compound  case  functional  remark  result
H/Si(111) (1 ML, on-top sites)  ordered monolayer of the alkyne C20H38 (Si-H* + R-C≡CH → Si-CH=CHR*, R = octadecyl), molecular coverage 3.91 nm⁻², 2 per periodic cell  BEEF-vdW on rev-vdW-DF2 geometries  not checked against measurements  SAM formation energy per molecule vs the unfunctionalized surface and gas-phase precursor (negative if exothermic) -3.07 eV
S at the Σ3 (110) twist grain boundary in bcc Mo  substituting for Mo, 2.37 solute atoms per nm²  r²SCAN  the solute changed the boundary's structure  nearest-neighbour S–Mo spacing (minimum) 2.37 angstrom; S solute Bader net charge -1.10 e; change in grain boundary normal expansion with respect to the clean boundary -0.07 angstrom
clean (100)-oriented TiN surface  surface Ti atom (bonded to 5 N, and to O of the adsorbate; 0.1 Å below the adsorbate-free surface's top heavy atom; one of 2 alike) beside intact adsorbed MeSO3H, adsorbed at an areal density of 0.86/nm²  PBEsol ΔSCF on r2SCAN+rVV10 geometries  its lab check passed, but had no case like this; at best metastable, as a reacted form is lower  ΔE_B(Ti 2p3/2) relative to the substrate line 0.04 eV
Al-doped SiGe (F-43m, 3.7×10²⁰ cm⁻³, 1.56% of Si sites substituted)  long-range-ordered alloy, regularly spaced neutral dopants, constrained to the pristine r2SCAN cell, no SO coupling  LAK on r2SCAN geometries  not checked against measurements  free-hole density normalized to the dopant density (p/N_dop) 1